Simulation summary

When the reaction SiH3CH3(g) → SiH2CH3* + H* (dissociative adsorption) at two neighbouring rebonded atoms at a step's foot (bare Si and bare Si) on clean Si(001)-2×1 with rebonded SB steps (4.73 nm² cell) is calculated with transition-state theory on r²SCAN+rVV10 (remark: this method missed its lab check on barriers; the steps were kept buckled, though a level form with spins is lower in some methods), the log10(rate/s⁻¹) per free site from the gas at 1 Torr, 400 °C is 4.5, the log10(rate/s⁻¹) per free site from the gas at 1 Torr, 600 °C is 4.0, the log10(rate/s⁻¹) per free site from the gas at 1 Torr, 800 °C is 3.7 and the log10(rate/s⁻¹) per free site from the gas at 1 Torr, 1000 °C is 3.5.
We ran transition-state theory on HSE06-D3(BJ)//r²SCAN+rVV10 on the reaction OH* + MeSO3H → O3SMe* + H2O (surface group's replacement) on low-cristobalite SiO<sub>2</sub>(101) with 4.9 single silanol groups per square nanometre (surface cell area 1.63 nm²) (remark: not checked against measurements) and found that its log10(rate/s⁻¹) per free site from the gas at 1 Torr, 200 °C is 0.7, its log10(rate/s⁻¹) per free site from the gas at 1 Torr, 300 °C is 0.6, its log10(rate/s⁻¹) per free site from the gas at 1 Torr, 400 °C is 0.6, its log10[k(100 °C)/s⁻¹], starting from the adsorbed state is -1.1, its log10[k(200 °C)/s⁻¹], starting from the adsorbed state is 1.7 and its log10[k(300 °C)/s⁻¹], starting from the adsorbed state is 3.6.
When the reaction SiCl2(g) + Cl* → SiCl3* (insertion in a surface bond) at a surface Ge atom on Cl-covered Ge(001)-2×1 (2.56 nm² cell) is calculated with transition-state theory on ωB97M-V//r²SCAN+rVV10 (remark: not checked against measurements), the log10(rate/s⁻¹) per free site from the gas at 1 Torr, 300 °C is 1.0, the log10(rate/s⁻¹) per free site from the gas at 1 Torr, 400 °C is 1.1, the log10(rate/s⁻¹) per free site from the gas at 1 Torr, 500 °C is 1.1, the log10[k(300 °C)/s⁻¹], starting from the adsorbed state is 9.6, the log10[k(400 °C)/s⁻¹], starting from the adsorbed state is 9.9 and the log10[k(500 °C)/s⁻¹], starting from the adsorbed state is 10.1.
We ran transition-state theory on RPBE//r²SCAN+rVV10 on the reaction SiCl4(g) → SiCl3* + Cl* (dissociative adsorption; SiCl3 goes to the C atom and Cl to the Si atom) at an atom of a step's edge and a top atom bonded to it (bare Si and bare C) on otherwise hydrogen-terminated 4H-SiC(000-1) surface with steps one bilayer high (surface cell area 2.62 nm²) (remark: r2SCAN+rVV10 missed its lab check on barriers) and found that its log10(rate/s⁻¹) per free site from the gas at 1 Torr, 1100 °C is -1.0, its log10(rate/s⁻¹) per free site from the gas at 1 Torr, 1350 °C is -0.5 and its log10(rate/s⁻¹) per free site from the gas at 1 Torr, 1600 °C is -0.1.
When the reaction NH3(g) + CH3* → NH2* + CH4(g) (exchange with a surface group; the molecule's H atom bonds to the surface group's C atom, and the rest of the molecule stays on the surface) at a surface B atom next to Ga on otherwise H-terminated GaN(0001) (H adatoms at 0.75 per surface atom, one of them on an adjacent Ga, 1.05 nm² cell) is calculated with transition-state theory on rev-vdW-DF2//r²SCAN+rVV10 (remark: not checked against measurements), the log10(rate/s⁻¹) per free site from the gas at 1 Torr, 700 °C is 1.9, the log10(rate/s⁻¹) per free site from the gas at 1 Torr, 900 °C is 2.1, the log10(rate/s⁻¹) per free site from the gas at 1 Torr, 1100 °C is 2.2, the log10[k(700 °C)/s⁻¹], starting from the adsorbed state is 4.3, the log10[k(900 °C)/s⁻¹], starting from the adsorbed state is 5.8 and the log10[k(1100 °C)/s⁻¹], starting from the adsorbed state is 6.9.
We ran transition-state theory on rev-vdW-DF2//r²SCAN+rVV10 on the reaction C2H2(g) → C2H2* (addition to dangling bonds; one C atom bonds to each site) at neighbouring atoms of two dimers in one row (bare Ge and bare Ge) on bare Si(001)-2×1 surface (surface cell area 2.36 nm²) (remark: r2SCAN+rVV10 missed its lab check on barriers; a state with two lone dangling bonds may have a lower, spin-polarized form) and found that its log10(rate/s⁻¹) per free site from the gas at 1 Torr, 400 °C is 4.3, its log10(rate/s⁻¹) per free site from the gas at 1 Torr, 600 °C is 3.9, its log10(rate/s⁻¹) per free site from the gas at 1 Torr, 800 °C is 3.7, its log10(rate/s⁻¹) per free site from the gas at 1 Torr, 1000 °C is 3.6, its log10[k(400 °C)/s⁻¹], starting from the adsorbed state is 10.6 and its log10[k(600 °C)/s⁻¹], starting from the adsorbed state is 10.9.
We ran transition-state theory on ωB97M-V//r²SCAN+rVV10 on the ligand transfer O* + CF4 → O-CF3* + F*, which hands F to a top Hf atom (originally bonded to 6 O) on uncovered monoclinic HfO<sub>2</sub> (-111) (surface unit cell of 1.31 nm²) (remark: not checked against measurements) and found that its log10(rate/s⁻¹) per free site, from the gas at 1 Torr and 150 °C is -20.3, its log10(rate/s⁻¹) per free site, from the gas at 1 Torr and 250 °C is -16.0, its log10(rate/s⁻¹) per free site, from the gas at 1 Torr and 350 °C is -13.0, its log10 of the kinetic constant in s⁻¹ for the adsorbed molecule passing over the barrier at 150 °C is -14.3, its log10 of the kinetic constant in s⁻¹ for the adsorbed molecule passing over the barrier at 250 °C is -9.2 and its log10 of the kinetic constant in s⁻¹ for the adsorbed molecule passing over the barrier at 350 °C is -5.8.
We ran transition-state theory on HSE06-D3(BJ)//r²SCAN+rVV10 on the reaction N-SiCl3* + H → N-SiCl2* + HCl (ligand's removal by a hydrogen atom; following N-H* + SiCl4 → N-SiCl3* + HCl; the grafted Si is bonded to one NH of the surface) on beta-Si<sub>3</sub>N<sub>4</sub> (0001) surface, 6.0 NH<sub>2</sub>/nm² + 6.0 NH/nm² (surface cell area 1.50 nm²) (remark: not checked against measurements; a lower path may exist) and found that its log10(rate/s⁻¹) per free site from the gas at 1 Torr, 100 °C is -3.7, its log10(rate/s⁻¹) per free site from the gas at 1 Torr, 200 °C is -1.7, its log10(rate/s⁻¹) per free site from the gas at 1 Torr, 300 °C is -0.5 and its log10(rate/s⁻¹) per free site from the gas at 1 Torr, 400 °C is 0.4.